| Formula | Space group | System | Theory | Remark | Formation energy [eV] |
|---|---|---|---|---|---|
| ordered HfS$_{0.25}$Se$_{1.75}$ | No. 6 | point defect V$_{\mathrm{Se}}$ (q = 0) (site 3 of 7), vs. pure elements, 24 atoms/cell | optB88-vdW | doubtful: it includes the strain energy of another functional's geometry | 4.05 |
| In$_2$PbF$_4$ | - | point defect Pb$_{\mathrm{In}}$ (q = 0) in a sheet, vs. pure elements, 28 atoms/cell | r2SCAN+rVV10 | - | 1.53 |
| Ti$_6$CoGa$_2$ | No. 189 | point defect V$_{\mathrm{Ti}}$ (q = 0) (14-fold site), vs. pure elements, 27 atoms/cell | PBEsol | - | 2.89 |
| InGaAlAs3 | P3m1 | neutral Al vacancy, 24-atom cell, from the pure elements | WC | doubtful: it includes the strain energy of another functional's geometry | 3.51 |
| Ca$_2$AgIn$_8$ | No. 123 | point defect V$_{\mathrm{Ag}}$ (q = 0), vs. pure elements, 44 atoms/cell | HSE06 | doubtful: it includes the strain energy of another functional's geometry | 0.36 |
| MgLaNi$_4$ | No. 216 | point defect V$_{\mathrm{La}}$ (q = 0), vs. pure elements, 24 atoms/cell | TPSS | doubtful: it includes the strain energy of another functional's geometry | 3.14 |
| ordered Ge$_{0.5}$Si$_{3.5}$C | No. 160 | point defect C$_{\mathrm{i}}$ (q = 0), vs. pure elements, 30 atoms/cell | PET-OMat-S (machine-learned potential) | - | 2.21 |
| Ti$_6$CuGa$_2$ | No. 189 | point defect V$_{\mathrm{Ga}}$ (q = 0), vs. pure elements, 27 atoms/cell | TM | doubtful: it includes the strain energy of another functional's geometry | 3.26 |
| Ga7PAs2Sb4 | Imm2 | neutral P-on-As antisite (site 1 of 2), 28-atom cell, from the pure elements | HSE06 | doubtful: it includes the strain energy of another functional's geometry | 0.10 |
| YSc$_4$CuS$_8$ | No. 160 | point defect V$_{\mathrm{Sc}}$ (q = 0) (4-fold site), vs. pure elements, 28 atoms/cell | SCAN+rVV10 | doubtful: it includes the strain energy of another functional's geometry | 7.72 |
| ordered GeSe$_{0.75}$Te$_{0.25}$ | No. 6 | point defect V$_{\mathrm{Se}}$ (q = 0) (site 1 of 3), vs. pure elements, 32 atoms/cell | r2SCAN+rVV10 | - | 2.56 |
| Mg2ZnN2 | C2/m | neutral Cu interstitial, 40-atom cell, from the pure elements | r2SCAN+rVV10 | - | 2.07 |